(001) monoclinic AgF4Li surface (P21/c, #14), slab thickness = 12.1 Å by DFT (PBEsol) -> electron affinity 7.77 eV
Lu3Pt3In2Sn (Amm2) by PET-OMAD-S (machine-learned potential) -> shear modulus (Hill average) 41.15 GPa, Young's modulus (Hill average) 109.8 GPa, highest zone-centre vibration of the computed cell 171.5 cm⁻¹, Poisson's ratio (Hill average) 0.335, longitudinal speed of sound in a polycrystal 3.537 km/s, transverse speed of sound in a polycrystal 1.763 km/s
Pb3S2Se2Sn, 2D sheet by DFT (PBEsol) -> mean distance to the nearest neighbour 2.691 Å, height between the outermost atoms 2.828 Å, lattice constant a 8.455 Å, lattice constant b 8.550 Å, mean distance from Sn to its 3 nearest neighbours 2.701 Å, mean distance from Pb to its 3 nearest neighbours 2.871 Å
FePS3 (C2/m) by rev-vdW-DF2 (remark: doubtful: the moment doesn't fit the electron count, so bands are partly filled on this k-mesh) -> theoretical gap between filled and empty levels 0.000 eV
rhombohedral diindium tritelluride (R-3m, #166), 2D sheet, thickness of 3 layers by PBEsol+D3(BJ) -> theoretical band gap 0.00 eV [expt.: bulk In2Te3 (sphalerite, F-43m): band gap 1.04 eV]
AgSc, (110) film, about 7 Å thick by DFT (PBE) -> density of states within about 0.2 eV of the Fermi level 1.214 states/eV per atom
6H-SiC (P63mc), V substituting for Si (site 2 of 3), 1 in 24 by DFT (PBE) -> net spin moment of the cell 1.001 μB, largest spin moment on one atom 0.916 μB
hexagonal HfNbTe4 (P-6m2, #187), neutral Te_Nb, supercell of 24 atoms by r2SCAN+rVV10 -> density of states within about 0.4 eV of the Fermi level 0.437 states/eV per atom
(10-10) trigonal C3Nb2Ta surface (P-3m1, #164), slab thickness = 5.4 Å by DFT (PBE) (remark: doubtful: it includes the strain energy of another functional's geometry) -> surface energy 3.20 J/m²
monoclinic HfSSe (C2/m, #12), 2D sheet, thickness of 2 layers by DFT (LDA) -> ionization potential 5.87 eV
(11-20) trigonal AgGaSeTe surface (P3m1, #156), slab thickness = 3.8 Å by DFT (LDA) (remark: doubtful: the cells may differ in a second way, such as a distortion that only some of them made, so their differences needn't come from the stated change) -> ionization potential 5.93 eV
tetragonal AgBaGeLiSe4 (I-4, #82) by DFT (PBEsol) (remark: doubtful) -> mean electronic relative permittivity 7.197, long-wavelength refractive index (mean over directions) 2.683